Simulation summary

Calculations on the reaction SiCl3* + H* → SiCl2* + HCl(g) (elimination from an adsorbed fragment; the group's Cl leaves with the other site's H, and its Si atom bonds to that site) at neighbouring atoms of two dimers in one row (Ge-SiCl3 and Ge-H) on otherwise H-covered Si(001)-2×1 (2.36 nm² cell) with r2SCAN+rVV10 yield a TS distance between the Cl and H atoms that become bonded of 1.43 Å, a TS distance between the Si and Ge atoms that become bonded of 3.11 Å, a transition-state interatomic distance of the Si–Cl bond broken in the reaction of 2.66 Å, a transition-state interatomic distance of the Ge–H bond broken in the reaction of 2.02 Å and a lower bound on ν_imag at the transition state of 401 cm-1.

Calculations on the reaction SiCl3* + H* → SiCl2* + HCl(g) (elimination from an adsorbed fragment; the group's Cl leaves with the other site's H, and its Si atom bonds to that site) at two bonded surface atoms (Si-SiCl3 and Si-H) on otherwise passivated Si(110):H surface (1.25 nm² cell) with r2SCAN+rVV10 yield a saddle-point distance R(Cl···H) of the bond formed in the reaction of 1.75 Å, a Si-Si distance at the transition state (a bond that the reaction forms) of 2.55 Å, a saddle-point distance R(Si···Cl) of the bond broken in the reaction of 2.78 Å, a saddle-point distance R(Si···H) of the bond broken in the reaction of 1.78 Å and a lower bound on the magnitude of the TS imaginary frequency of 648 cm-1.